{"formula": "Ga1 La2 Pd2 Pt4", "sg": "C2", "xc": "r²SCAN", "density of states within about 0.4 eV of the Fermi level [states/eV per atom]": 0.341, "energy of mixing from La2Pt6Ga and La2Pd6Ga in the C2/m structure [meV/atom]": -16.18}
{"formula": "A15 V3Sb", "case": "Ge-for-Sb substitution (Ge_Sb), 1 in every 8 substituted", "xc": "r²SCAN", "density of states within about 0.4 eV of the Fermi level [states/eV per atom]": 0.811}
{"formula": "Ag1 Bi1 Sn1", "sg": "F-43m", "case": "Au-for-Ag substitution (Au_Ag), Au doping level: 25%", "xc": "HSE", "remark": "doubtful", "density of states within about 0.4 eV of the Fermi level [states/eV per atom]": 0.352}
{"formula": "As1 Cu3 Se4", "sg": "I-42m", "xc": "HSE12s", "density of states within about 0.4 eV of the Fermi level [states/eV per atom]": 0.101}
{"formula": "Al3 Ca3 Ge2 Pd1", "sg": "P31m", "case": "As-for-Ge substitution (As_Ge), 1 in every 6 substituted", "xc": "r²SCAN", "density of states within about 0.4 eV of the Fermi level [states/eV per atom]": 0.293}
{"formula": "Ge1 Si3 Ti1 Zr1", "sg": "C2221", "case": "neutral vacancy on the Zr sublattice (V_Zr), 36 atoms/cell", "xc": "DFT-LDA", "density of states within about 0.4 eV of the Fermi level [states/eV per atom]": 0.440}
{"formula": "L12 Ni3Sn", "sg": "Pm-3m", "xc": "MVS", "density of states within about 0.4 eV of the Fermi level [states/eV per atom]": 0.837}
{"formula": "In3 Pd12 Sn1", "sg": "P4/mmm", "xc": "N12", "density of states within about 0.4 eV of the Fermi level [states/eV per atom]": 0.715}
{"formula": "Al8 Fe4 Hf1", "sg": "I4/mmm", "xc": "GGA-PBEsol", "density of states within about 0.4 eV of the Fermi level [states/eV per atom]": 0.536, "spin polarisation near the Fermi level [%]": -17.31, "largest spin moment on one atom [μB]": 1.285}
{"formula": "Nb1 O8 Ti1 W2", "sg": "Pmm2", "case": "Ta-for-W substitution (Ta_W) (site 2 of 2), 1 in every 4 substituted", "xc": "TM", "density of states within about 0.4 eV of the Fermi level [states/eV per atom]": 0.439}
{"formula": "Au1 Ba1 Ga1 Zn2", "sg": "Fmm2", "xc": "r2SCAN+D4", "density of states within about 0.4 eV of the Fermi level [states/eV per atom]": 0.464}
{"formula": "Au2 Ti1", "sg": "I4/mmm", "case": "Cd-for-Au substitution (Cd_Au), 1 in every 18 substituted", "xc": "GGA-PBEsol", "density of states within about 0.4 eV of the Fermi level [states/eV per atom]": 0.733, "spin polarisation near the Fermi level [%]": 23.94, "net spin moment of the cell [μB]": 3.465, "largest spin moment on one atom [μB]": 0.345}
{"formula": "In1 Mo5 V6", "sg": "Immm", "xc": "r²SCAN", "density of states within about 0.4 eV of the Fermi level [states/eV per atom]": 0.767}
{"formula": "Al4 Ca3 Sn2", "sg": "P31m", "case": "Mg-for-Sn substitution (Mg_Sn), 1 in every 6 substituted", "xc": "OFR2", "density of states within about 0.4 eV of the Fermi level [states/eV per atom]": 0.370}
{"formula": "Ag3 Pd5 Sn4 Zr4", "sg": "P-43m", "xc": "rVV10", "density of states within about 0.4 eV of the Fermi level [states/eV per atom]": 0.362}
{"formula": "Ba2 Ga1 Pd4 Zn3", "sg": "P-4m2", "case": "neutral Ga-on-Zn antisite (Ga_Zn) (4-fold site), 30 atoms/cell", "xc": "HSE", "density of states within about 0.4 eV of the Fermi level [states/eV per atom]": 0.389}
{"formula": "La1 Rh2 Zn5", "sg": "Immm", "xc": "WC", "density of states within about 0.4 eV of the Fermi level [states/eV per atom]": 0.467}
{"formula": "Co3 Ge1 U2", "sg": "P63/mmc", "xc": "r²SCAN", "density of states within about 0.4 eV of the Fermi level [states/eV per atom]": 0.979, "spin polarisation near the Fermi level [%]": 23.75, "largest spin moment on one atom [μB]": 1.303}
{"formula": "C15 LuRh2", "sg": "Fd-3m", "case": "neutral Lu-on-Rh antisite (Lu_Rh), 24 atoms/cell", "xc": "GGA-PBEsol", "density of states within about 0.4 eV of the Fermi level [states/eV per atom]": 0.787}
{"formula": "Ag1 Au2 Ba6 Pd1", "sg": "R3", "case": "neutral vacancy on the Au sublattice (V_Au) (next to 1 Ag and 6 Ba), 30 atoms/cell", "xc": "GGA-PBEsol", "density of states within about 0.4 eV of the Fermi level [states/eV per atom]": 0.745}
{"formula": "α-ditantalum carbide", "case": "Sn-for-Ta substitution (Sn_Ta), 1 in every 18 substituted", "xc": "SCAN+rVV10", "density of states within about 0.4 eV of the Fermi level [states/eV per atom]": 0.261}
{"formula": "Ta3CN2", "sg": "P-6m2", "case": "S substituting for N (site 1 of 2), 1 in 16", "xc": "HSE", "density of states within about 0.4 eV of the Fermi level [states/eV per atom]": 0.255}
{"formula": "Al1 Co2", "sg": "I4/mcm", "xc": "r²SCAN", "density of states within about 0.4 eV of the Fermi level [states/eV per atom]": 0.684, "spin polarisation near the Fermi level [%]": -64.23, "largest spin moment on one atom [μB]": 1.580}
{"formula": "NpNi2Si2", "sg": "I4/mmm", "case": "neutral C interstitial, 40-atom cell", "xc": "GGA-PBEsol", "density of states within about 0.4 eV of the Fermi level [states/eV per atom]": 1.581, "spin polarisation near the Fermi level [%]": -1.58, "net spin moment of the cell [μB]": 0.177}